- RbScO2 (space group P63/mmc): r2SCANh calculated least direct gap 5.33 eV, calculated band gap with spin-orbit coupling 4.87 eV, density 4.64 g/cm³, energy above competing phases -31 meV/atom
- Ge3Sb4O12 (space group I-43d): HSEsol calculated least direct gap 4.81 eV, calculated band gap with spin-orbit coupling 4.76 eV, density 5.22 g/cm³, energy above competing phases 14 meV/atom
- spinel Co3Se4 (space group Fd-3m): r2SCAN+rVV10 calculated least direct gap 0.53 eV
- Ag2GaBS4 (space group I-4): HSE06 calculated least direct gap 2.95 eV